Calculated properties

MACE-MPA-0 (machine-learned potential) gives MgPt2Si2 [C2/m] a shear modulus (Hill average) of 54.93 GPa, a Young's modulus (Hill average) of 146.3 GPa, a Poisson's ratio (Hill average) of 0.332, a longitudinal speed of sound in a polycrystal of 4.832 km/s, a transverse speed of sound in a polycrystal of 2.423 km/s and an elastic Debye temperature of 316.5 K.
r²SCAN+D3(BJ) gives the (1 1 0) surface plane of AuPdScZn [F-43m] (6.8 Å film) a surface energy of 1.56 J/m².
SevenNet-0 (machine-learned potential) predicts that Sr2Au2Al [Fdd2] has a lowest optical phonon at the zone centre (negative if imaginary) of 34.97 cm⁻¹.
PBEsol gives Cs3KN8V4 [P-4m2] a volume of 17.6 Å³ per atom.
r²SCAN+rVV10 predicts that a Sb atom occupying a Se lattice site (Sb_Se) (next to 3 Zr) in S6Se2Sn3Zr [P3m1] (1 in 6) (remark: doubtful: the moment doesn't fit the electron count, so bands are partly filled on this k-mesh) has a net spin moment of the cell of 0.750 μB and a largest spin moment on one atom of 0.252 μB.
PBEsol predicts that NOZr6 [P312] has a formation energy of -1.24 eV per atom.
SOGGA gives a neutral W-on-Rh antisite defect (W_Rh) (site 2 of 3) in Rh3W [C2/m] (32-atom cell, Rh-rich) (remark: doubtful: it includes the strain energy of another functional's geometry) a formation energy of 1.68 eV.
r2SCAN predicts that the (0 0 1) surface plane of Ca2GeS4 [Fddd] (3.8 Å film) has an electron affinity of 3.40 eV.